RuRh4Pt4, (100) film, ~8 Å thick, indexed on the ordered crystal's axes, outermost Pt replaced by Ni; r²SCAN; mean density of states in a window of roughly ±0.2 eV centred on E_F 1.473 states/eV per atom
Ti8N4O (P-4m2), neutral titanium vacancy (next to 1 N and 2 O), 26 atoms per supercell, pure elements as reference; HSE06 (remark: doubtful: it includes the strain energy of another functional's geometry); defect formation enthalpy ΔH_f 2.44 eV
InAl5P3As3 (P3m1), neutral phosphorus-on-arsenic antisite (site 1 of 3), 36 atoms per supercell, pure elements as reference; HSE06 (remark: doubtful: it includes the strain energy of another functional's geometry); defect formation enthalpy ΔH_f -0.15 eV
Ga4Al3Sb7 (R3), neutral antimony vacancy (next to 3 Al and 1 Ga), 28 atoms per supercell, pure elements as reference; PBEsol; defect formation enthalpy ΔH_f 3.18 eV